1. Sb2Se2Te (space group R3m), ultrathin sheet, thickness of 3 layers: DFT-LDA (remark: doubtful: the gap is so narrow that the bands may be crossed or inverted) theoretical smallest direct gap 0.126 eV
2. Pb2CGe (space group R3m), (11-20) face, thickness t = 8.2 Å: GGA-PBEsol (remark: doubtful: it includes the strain energy of another functional's geometry) specific surface energy 0.1 J/m2
3. ordered AlP0.25As0.5Sb0.25 (space group Pmm2), neutral Sb on the P site (Sb_P), relative to the pure elements, supercell of 32 atoms: GGA-PBEsol E_f 1.1 eV
4. stannous oxide (SnO) (space group Pnma), ultrathin sheet, thickness of 4 layers: r²SCAN+rVV10 ionization potential (IP) 5.3 eV; vs expt.: SnO (P4/nmm): ionisation energy 4.65 eV (film, p-type, measured in air, photoelectron spectroscopy in air)